DFT results

With r2SCAN, we obtain for Ba₂ZrGeO₆ (#123) a volume of 13 Å³/atom. Calculations on InGaAl₈As₄P₆ (#6) (+1.5% biaxial strain in the (001) plane) with WC (remark: doubtful) yield an electron effective mass of 0.33 m_e. Calculations on MgMnSe₂ (#115) (-1% biaxial strain in the (001) plane) with PBEsol yield an electron effective mass of 1.73 m_e. Calculations on YCo (Cmcm) (-2% uniaxial strain along [100]) with HSE06 yield a density of states within about 0.2 eV of the Fermi level of 0.464 states/eV per atom and a mean Fermi velocity of 4.297 10⁵ m/s. Calculations on FeCu2 (P21/m) with BEEF-vdW (remark: not the ground state) yield a computed band gap of 0.0 eV. Calculations on Zr₃InN (#221) (-2% uniaxial strain along [001]) with HSE03 yield a computed band gap of 0.0 eV. With HSE06, we obtain for Ge₂Si₃C₇ (#38) (at 2 GPa) a computed band gap of 0.0 eV. Calculations on CsLiCdSe₂ (#8) with LDA (remark: doubtful: it includes the strain energy of another functional's geometry) yield a formation energy of -1.0 eV/atom. With PBEsol+DMFT, we obtain for HfZrTi₂Mn₂Ru₂ (#115) a computed band gap of 0.0 eV. Calculations on Cd₃BN₃ (#123) with r2SCAN yield a density of states within about 0.2 eV of the Fermi level of 0.079 states/eV per atom, a shear modulus (Hill average) of 34.76 GPa, a Young's modulus (Hill average) of 94.97 GPa, an elastic constant C11 of 208.9 GPa, an elastic constant C12 of 88.99 GPa and an elastic constant C13 of 72.05 GPa. With HSE06, we obtain for W₃Co₃Pt₂ (#25) a magnetic moment of 0.8 μB/atom. Calculations on BaSrAl₂F₁₀ (#44) with PET-MAD-S 1.6+D3(BJ) (machine-learned potential) yield a formation energy of -3.9 eV/atom. Calculations on K₂NaNF₆ (#225) with PBEsol (remark: without LO-TO splitting) yield a highest zone-center phonon of 500 cm-1. Calculations on Li₂BaCrO₄ (#121) with HSE06 yield an elastic constant C44 of 25.14 GPa, a largest spin moment on one atom of 1.651 μB, a Poisson's ratio (Hill average) of 0.331, a longitudinal speed of sound in a polycrystal of 5.383 km/s, a transverse speed of sound in a polycrystal of 2.708 km/s and an elastic Debye temperature of 385.0 K. With PBEsol, we obtain for Cr₆O (#162) a density of states within about 0.2 eV of the Fermi level of 1.060 states/eV per atom, a shear modulus (Hill average) of 59.84 GPa, a Young's modulus (Hill average) of 167.3 GPa, an elastic constant C11 of 393.2 GPa, an elastic constant C12 of 210.5 GPa and an elastic constant C13 of 203.1 GPa. Calculations on NbMoB₂ (#38) with M06-SX yield a density of states within about 0.2 eV of the Fermi level of 0.279 states/eV per atom and a mean Fermi velocity of 7.733 10⁵ m/s. Calculations on C10H6Cl2N2S2 (P-1) with HSE06+D3 (remark: doubtful) yield a hole mass (harmonic mean over directions) of 7.107 m_e. Calculations on C₆H₆N₂O₂Te (#2) (at 1 GPa) with r²SCAN+D3(BJ) yield a volume of 11 Å³/atom. With r2SCAN, we obtain for Na2SiSe3 (Cmc21) a volume of 28 Å³/atom. With PBEsol, we obtain for FePbGe (#46) a density of states within about 0.4 eV of the Fermi level of 0.683 states/eV per atom, a spin polarisation near the Fermi level of -27.93 % and a largest spin moment on one atom of 1.796 μB. Calculations on Ag3PSe4 (Pmn21) (+0.8% biaxial strain in the (100) plane) with PBEsol yield a computed smallest direct gap of 0.465 eV. Calculations on BeSe₂ (#58) (at 2 GPa) with HSE06 yield a longest distance from Se to its first shell of neighbours of 2.438 Å and a change in volume of -2.435 %. Calculations on CaCrCoC₂ (#119) with PBEsol yield a transverse speed of sound in a polycrystal of 3.628 km/s and an elastic Debye temperature of 525.3 K. With PBEsol, we obtain for NiPtO₃ (#148) a volume of 10 Å³/atom.